HISS gives Tc on Hf's site in monoclinic HfO2 in P21/c (net spin 0 μB at charge +3 and 1 μB at charge +2) (remark: such values missed their lab check) an emission width at 0 K (electron capture at charge +3) of 0.53 eV.